Simulation summary

We ran HSE on a neutral La vacancy in La2AgCu3As4 (P-4m2) (30-atom cell, from the pure elements) (remark: doubtful: it includes the strain energy of another functional's geometry) and found that its formation energy is 4.07 eV. We ran r2SCAN+D3(BJ)-ATM on a neutral vacant tellurium site (Vac_{Te}) in ordered W0.5Mo0.5S1.5Te0.5 (R3m, No. 160) (relative to the pure elements, supercell of 54 atoms) and found that its formation energy is 1.15 eV. When a neutral vacant molybdenum site (Vac_{Mo}) (next to 6 S) in NbMo3S7Se (Cm, No. 8) (relative to the pure elements, supercell of 24 atoms) is calculated with MACE-MPA-0 (machine-learned potential) (remark: doubtful: it includes the strain energy of another functional's geometry), the formation energy is 4.84 eV. When a neutral vacant phosphorus site (Vac_{P}) (site 4 of 4) in ordered Hf0.25Zr0.75P (P3m1, No. 156) (relative to the pure elements, supercell of 32 atoms) is calculated with PET-OMAD-S (machine-learned potential), the formation energy is 3.79 eV. We ran HSE on neutral interstitial gold (Au_{i}) in SrAu2AgZn2 (P-3m1, No. 164) (relative to the pure elements, supercell of 36 atoms) (remark: doubtful: it includes the strain energy of another functional's geometry) and found that its formation energy is 0.71 eV. We ran HSE on a neutral vacant palladium site (Vac_{Pd}) (site 2 of 3) in La2Pd4NiSb3 (P-4m2, No. 115) (relative to the pure elements, supercell of 30 atoms) (remark: doubtful: it includes the strain energy of another functional's geometry) and found that its formation energy is 1.56 eV. When neutral sodium on the potassium site (Na_{K}) (next to 4 As, 4 K and 3 Na) in ordered Rb0.5K1.5NaAs (P3m1, No. 156) (relative to the pure elements, supercell of 32 atoms) is calculated with GGA-PBEsol, the formation energy is 0.08 eV. We ran optB88-vdW on a neutral Li interstitial in TeSe2 (C2) (24-atom cell, Te-rich) (remark: doubtful: it includes the strain energy of another functional's geometry) and found that its formation energy is -0.80 eV. When a neutral Sb vacancy (site 4 of 6) in In4GaAlSb6 (P3m1) (36-atom cell, from the pure elements) is calculated with PET-MAD-S 1.6+D3(BJ) (machine-learned potential), the formation energy is 2.97 eV. When a neutral vacant iridium site (Vac_{Ir}) in Ir2Al3 (P-3m1, No. 164) (45-atom simulation cell, Al-rich chemical potentials) is calculated with r²SCAN, the formation energy is -0.56 eV. When neutral tantalum on the hafnium site (Ta_{Hf}) in ordered HfTa0.5Nb1.5C3 (P-3m1, No. 164) (relative to the pure elements, supercell of 36 atoms) is calculated with GGA-PBEsol, the formation energy is 0.77 eV. We ran r²SCAN on neutral interstitial oxygen (O_{i}) in NiSO4 (Cmcm, No. 63) (relative to the pure elements, supercell of 48 atoms) (remark: not the ground state) and found that its formation energy is 2.49 eV. We ran PET-OMat-S+D3(BJ) (machine-learned potential) on a neutral vacant iodine site (Va_{I}) in CsVI3 (P63/mmc, No. 194) (relative to the pure elements, supercell of 30 atoms) (remark: not the ground state) and found that its formation energy is 3.15 eV. When neutral aluminum on the platinum site (Al_{Pt}) in Y4PtAl3 (Pmm2, No. 25) (relative to the pure elements, supercell of 32 atoms) is calculated with optB88-vdW (remark: doubtful: it includes the strain energy of another functional's geometry), the formation energy is 1.78 eV. When a neutral Si-on-Ni antisite in Hf2TiNi4Si4 (Immm) (33-atom cell, from the pure elements) is calculated with PET-OMat-S (machine-learned potential), the formation energy is 1.37 eV. We ran GGA-PBEsol on a neutral vacant hafnium site (Vac_{Hf}) in HfZr2CrN4 (I-4m2, No. 119) (relative to the pure elements, supercell of 32 atoms) and found that its formation energy is 3.71 eV.